Computed values

Calculations on a Cl atom (in Cl2OW; bonded to W) of reacted WOCl4 (split into Cl2OW (on Rh) and 2 × Cl (on Rh)) on Rh(111) (clean surface) (surface coverage 1.01 nm⁻²) with PBEsol ΔSCF on r2SCAN+rVV10 geometries (remark: its lab check passed, but had no case like this; other products may be lower) yield a core-level Cl 2p3/2 binding energy (from the Fermi level, calibrated to one measured line) of 198.69 eV.

With rev-vdW-DF2, we obtain for the band of the Si-O stretch of OH bonded to Si (mixed with the motion of the slab's own bonds; 2 modes per cell) at the reacting site after the step O-H* + BCl3 → O-BCl2* + HCl on hydroxylated α-cristobalite SiO2(101) (single silanols, 4.9 OH/nm²) (cell covering 1.6 square nanometres) (remark: not checked against measurements; the product may have lower forms) an infrared intensity (per cell, field normal to the surface) of 21 km/mol.

Calculations on the Σ5 (310)[001] symmetric tilt grain boundary in CsCl-type NiAl (elongated perpendicular to the interface at 0 K, in-plane lattice constrained, 112-site bicrystal, least width 5.7 Å, interfaces separated by 13 Å, 450 eV cutoff) with RPBE (remark: not checked against measurements; usually a few % past an instability) yield an ideal tensile strength (the highest normal stress) of 17.5 GPa.

With r2SCAN ΔSCF on r2SCAN+rVV10 geometries, we obtain for a Cl atom (bonded to Al, and to Hf of the surface; one of 2 alike) of intact adsorbed AlCl3 on a-HfO2 (6.7 F/nm²) (surface coverage 0.84 nm⁻²) (remark: its lab check passed, but had no case like this; one small patch, and a learned potential made the glass; the surface is metastable, as it has a lower form) a core-level Cl 2p3/2 binding energy (from the vacuum level of the adsorbate-free surface, calibrated to one measured line) of 205.91 eV.

With r2SCAN meta-GGA, we obtain for an O atom (bonded to 2 In, 1 Ga and 1 Zn; 2.87 Å from the defect) at an O vacancy (charge 0; the missing O was bonded to 1 In and 2 Ga; nearest metals In at 1.5 Å, Ga at 1.6 Å, Ga at 2.4 Å, Zn at 2.7 Å and In at 3.4 Å) in amorphous In-Ga-Zn oxide (In:Ga:Zn = 3:1:1) (remark: such values missed their lab check; a learned potential made the glass) a quadrupole coupling C_Q of ¹⁷O of 3.33 MHz and a field-gradient asymmetry η of 0.68.

With DD-r2SCAN, we obtain for a B–C defect pair (B_Si–C_N) in beta-Si3N4 (space group No. 176) (N sublattice position coordinated by 3 Si atoms, mean separation 1.73 Å, total spin magnetization 0 μB (charge state +2), 1 μB (charge state +1)) a mass-weighted displacement ΔQ between the charge states (+2/+1) of 3.84 amu^½ Å and a largest displacement of an atom between the charge states (+2/+1) of 0.57 Å.

With RPBE on r2SCAN geometries, we obtain for an P atom occupying an Zr site in amorphous ZrB2 (average over sites) (remark: not checked against measurements; a learned potential made the glass; some hops end in hardly any well; sites were chosen for an easy hop of the host's atom) a barrier to hop into a neighbouring Zr vacancy of 0.48 eV.

Calculations on Ga-site Pb (Pb_Ga) in hexagonal GaN (net charge -1 per defect, number density 1 x 10^20/cm^3, scattering by free charge carriers excluded) with r2SCAN + T-matrix and Boltzmann transport (remark: this method missed its lab check on dopants that give free carriers) yield a mean phonon-defect scattering rate from the mass change alone (1 THz) of 0.21 ns⁻¹, a mean phonon-defect scattering rate from the mass change alone (1.5 THz) of 1.3 ns⁻¹, a mean phonon-defect scattering rate from the mass change alone (2 THz) of 6.5 ns⁻¹, a mean phonon-defect scattering rate from the mass change alone (3 THz) of 140 ns⁻¹, a mean phonon-defect scattering rate from the mass change alone (4 THz) of 70 ns⁻¹ and a mean phonon-defect scattering rate from the mass change alone (6 THz) of 34 ns⁻¹.

Calculations on a Mg–H defect pair (Mg_Hf–H_i) in HfZrO4 (space group No. 7) (total magnetic moment 1 μB for q = 0 and 0 μB for q = -1, metastable configuration at q = -1) with HSE06 hybrid DFT (remark: one charge is never the lowest (negative U); from an extrapolated curve; such values missed their lab check) yield a relaxation energy (charge 0, from the geometry of charge -1) of 1.21 eV and a Huang Rhys factor (charge 0, from the geometry of charge -1) of 32.

With RPBE on r2SCAN geometries, we obtain for Al-site Fe (Fe_Al) in Ru2Al3 (space group No. 139) (most favorable crystallographically distinct site, rich conditions limited only by the pure elements or spontaneous vacancies, no other intermetallics or compounds included) (remark: not checked against measurements) a solution energy (Ru-rich, Fe from bulk Fe) of 0.30 eV and a solution energy (Al-rich, Fe from bulk Fe) of 1.43 eV.

With DFT (PBEsol), we obtain for an individual Re atom on the (111) surface of Au (remark: the same calculation in r2SCAN+rVV10 missed its lab check on metal adatoms) an adsorption energy from the free atom (negative if bound) of -3.307 eV.

Calculations on the second transition state in the aqueous oxidation of the Si-Si bond of SiH-Si at a corner of a ten-atom cage cut from silicon and capped with H, as on a (111) face (a cluster model of silicon) by H2O2 with NH3 (3 further explicit waters, etchant at 1 mol/L, its parts already together, multistep oxidation; at this point: Si-O forms, Si-Si breaks and O-O breaks) with ωB97M-V/SMD//B3LYP-D4 yield a Si-Si Wiberg bond order (bond to the leaving group) of 0.63, an intrinsic atomic orbital charge on the central Si of -0.07 e, an intrinsic atomic orbital charge on the leaving Si of 0.61 e and a Si-O Wiberg bond order (forming bond) of 0.12.

With r2SCAN+rVV10, we obtain for vacancy-compensated Mg-doped Pca2₁ HfO2, Mg on 6.25% of cation sites and vacancies on 3.12% of O sites ((111) film, +2% biaxial strain, Hf30Mg2O62 SQS cell, homogeneous polarization switching via the tetragonal phase) (remark: not checked against measurements; the tetragonal structure is distorted) a switching barrier of 34.6 meV per formula unit, an energy of the reversed state relative to the start, with the dopants left in place of -3.4 meV per formula unit, a spontaneous polarization (half the charge switched along c) of 42.3 μC/cm² and a spontaneous polarization (normal to the film) of 24.0 μC/cm².

Calculations on an O atom (bonded to 1 Ga and 2 Zn at 1.82 to 2.00 Å) in amorphous gallium-zinc oxide (1:1 Ga:Zn) (sample 8, generated by quenching, no defect introduced) with HSE06 on r2SCAN geometries (remark: such values missed their lab check; a learned potential made the glass) yield a quadrupole coupling C_Q of ¹⁷O of 5.67 MHz.

With r2SCAN meta-GGA, we obtain for an In atom (bonded to 6 O; 3.58 Å from the defect) at an O vacancy with one H 3.7 Å away (charge -1; as H on metal; the missing O was bonded to 1 In and 2 Zn; the metals nearest to the vacant site are Zn at 1.7 Å, In at 1.8 Å, Zn at 1.8 Å, Zn at 3.0 Å and In at 3.4 Å) in amorphous In-Zn oxide (In:Zn = 2:1) (remark: not checked against measurements; a learned potential made the glass; it may ionize in a larger cell; metals trap two of the electrons, and in HSE06 such forms are almost never as stable as charge +1; without the cell's charged background, about 0.2 eV higher per unit of positive charge; with the core hole its sign may differ) an initial-state In 1s binding-energy shift (relative to its element's mean in the defect-free film) of 0.13 eV and an initial-state In 1s binding-energy shift (relative to the same atom without the defect) of -0.04 eV.

Calculations on a Zn atom (in HOZn; bonded to O, and to 2 O of the surface) of the adsorbed product of the step O-ZnEt* + H2O → O-Zn(OH)* + C2H6 (earlier: ZnEt2 binds at O-H and loses Et as C2H6) on hydroxylated bixbyite In2O3(111), with 3.4 bridging OH per nm² (coverage 0.56 per nm²) with HSE06 ΔSCF on r2SCAN+rVV10 geometries (remark: not checked against measurements; the product may have lower forms) yield a core-level Zn 2p3/2 binding-energy shift (relative to Zn bonded to 2 C in gaseous ZnEt2) of -1.57 eV.

Calculations on one CH4 molecule in a-SiCN:H (21 at.% H, Si46N32C26H28) (at one cell's bottleneck, in a ring of 9 Si, 4 C and 5 N atoms, centred 1.18 Å from the nearest atom of the undisturbed glass, closest contact H to H 1.65 Å) with r2SCAN+rVV10 (remark: the glass is a bond-switching model; for the intact gas, which may also react with the glass) yield a length of the hop over the barrier of 6.5 Å, a largest net move of an atom of the glass in the hop over the barrier of 0.5 Å, a barrier of that single hop from its shallower side (at coarser settings) of 1.94 eV and a barrier of that single hop from its deeper side (at coarser settings) of 2.72 eV.

Calculations on a Zn–vacancy defect pair (Zn_Al–V_N) in wurtzite AlN (space group No. 186) (μ_tot(q = +1) = 1 μB, μ_tot(q = 0) = 0 μB) with DD-r2SCAN yield a mass-weighted displacement ΔQ between the charge states (+1/0) of 2.95 amu^½ Å and a largest displacement of an atom between the charge states (+1/0) of 0.34 Å.

With r2SCAN ΔSCF on r2SCAN+rVV10 geometries, we obtain for a Zr atom (in C7H12NOZr; bonded to O, N and 5 C, and to O of the surface) of the adsorbed product of the step O-Zr(C5H5)(NMe2)2* + H2O → O-Zr(C5H5)(NMe2)(OH)* + HNMe2 (earlier: ZrCp(NMe2)3 binds at O-H and loses NMe2 as HNMe2) on Ta2O5 (amorphous, 4.7 surface OH per nm²) (surface coverage 0.79 nm⁻²) (remark: not checked against measurements; one small patch, and a learned potential made the glass; the surface is metastable, as it has a lower form; the product may have lower forms; less sure for a transition metal in a compound) a core-level Zr 3d5/2 binding-energy shift (relative to Zr bonded to 3 N and 5 C in gaseous ZrCp(NMe2)3) of 0.40 eV, an initial-state part of the Zr 3d5/2 shift (relative to Zr bonded to 3 N and 5 C in gaseous ZrCp(NMe2)3) of 0.95 eV and a final-state (screening) part of the Zr 3d5/2 shift (relative to Zr bonded to 3 N and 5 C in gaseous ZrCp(NMe2)3) of -0.55 eV.

Calculations on gaseous RuH3 (name: ruthenium trihydride) with binary-encounter-Bethe (BEB) theory on G0W0 levels//ωB97X-D3(BJ) (remark: not checked against measurements) yield an electron-impact ionization rate coefficient (Maxwellian electrons, kT = 2 eV) of 4.1e-16 m³/s, an electron-impact ionization rate coefficient (Maxwellian electrons, kT = 3 eV) of 2.9e-15 m³/s, an electron-impact ionization rate coefficient (Maxwellian electrons, kT = 5 eV) of 1.6e-14 m³/s and an electron-impact ionization rate coefficient (Maxwellian electrons, kT = 10 eV) of 7e-14 m³/s.

Calculations on an O atom (neighbours Zn at 1.97 Å (which has 4 O), Zn at 2.03 Å (5 O), In at 2.21 Å (6 O), In at 2.22 Å (6 O); 3.74 Å from the defect) at an O vacancy (charge +2; the missing O was bonded to 3 In; nearest metals In at 2.1 Å, In at 2.3 Å, In at 2.9 Å, Zn at 2.9 Å and Zn at 3.1 Å) in amorphous indium-zinc oxide (1:5 In:Zn) (broadened by 1 eV, energy scale aligned to the experimental peak of ZnO) with r2SCAN with a full core hole (remark: such values missed their lab check; a learned potential made the glass; includes a lasting rearrangement of the glass) yield an onset of the O K-edge absorption (where the cross-section reaches 0.25 Mb) of 531.59 eV, a centroid of the O K-edge absorption (over 528 to 548 eV) of 538.41 eV, a peak energy of the O K-edge absorption (1st of 3 peaks) of 533.7 eV, a peak energy of the O K-edge absorption (2nd of 3 peaks) of 537.0 eV and a peak energy of the O K-edge absorption (3rd of 3 peaks) of 539.1 eV.

With RPBE//r2SCAN+rVV10, we obtain for the reaction PHC(CH3)3* → PC(CH3)3* + H* (decomposition of an adsorbed fragment; the group's H moves to a surface Ge atom that is three or more bonds from its site, and its P atom bonds to a surface Ge atom that is two bonds from its site) at the two atoms of one dimer (Ge-PHC(CH3)3 and Ge-H) on otherwise bare Ge(001)-(2×1) (cell cross-section 2.56 nm² parallel to the surface) (remark: r2SCAN+rVV10 missed its lab check on barriers) an activation barrier of 1.14 eV and a reverse barrier of 0.79 eV.

Calculations on a C atom (bonded to 3 H and C; one of 2 alike) of intact adsorbed acetone on amorphous Si2N2O with 1.7 NH2, 3.4 OH and 3.4 NH per nm² (coverage 0.85 per nm²) with HSE06 ΔSCF on r2SCAN+rVV10 geometries (remark: not checked against measurements; one small patch, and a learned potential made the glass; the surface is metastable, as it has a lower form) yield a core-level C 1s binding-energy shift (relative to C bonded to 3 H and C in gaseous acetone) of -1.21 eV.

With r2SCAN+rVV10, we obtain for the etch step (*GeF)(*Si)2SiF + F(g) → (*Si)2SiF2 + *GeF• (F• breaking the Si-Ge dimer bond, from the Si side) on Si0.5Ge0.5(100)-(2×1) with its dimer atoms each bearing one F (site Si initially bonded to F (1.59 Å), Si (2.35 Å), Si (2.36 Å) and Ge (2.47 Å), 1.22 nm² cell) (remark: one random arrangement of the alloy) a zero-point correction to the reaction energy (from the separated reactants to the product) of 0.06 eV.